Computed values

Formula; Case; Method; Remark; Core-level Ga 2p3/2 binding-energy shift (relative to the substrate's own line) [eV]
bare GaN(10-10) surface; "surface Ga atom (bonded to 3 N, and to O of the adsorbate; 0.1 Å below the adsorbate-free surface's top heavy atom; one of 2 alike) beside reacted H2O2 (split into HO2 (on Ga) and H (on N)), adsorbate coverage of 1.01 per nm²"; PBEsol ΔSCF on r2SCAN+rVV10 geometries; "its lab check passed, but had no case like this; other products may be lower"; 0.36